Rb2S4SrZn2 in C2/m / HSE06 / calculated band-gap energy 3.4 eV
C2FeSc in Amm2 / WC / calculated band-gap energy 0.0 eV
Na2GeI4 in I4/mmm / HSE06 / calculated band-gap energy 1.1 eV
tialite (aluminum titanate) / DD-r2SCANH / calculated band-gap energy 5.7 eV
C5Nb2Si2Zr in P3m1, P3m1 ordering, 10% unlike pairs / HSE06 / calculated band-gap energy 0.0 eV
IrMnMoTa in F-43m / SCAN (remark: doubtful) / calculated band-gap energy 0.0 eV
TiGeO4 in I-4 / PBEsol / calculated band-gap energy 4.2 eV
BaRuO3 in P63mc, -3% biaxial strain in the (10-10) plane / PBEsol / calculated band-gap energy 0.0 eV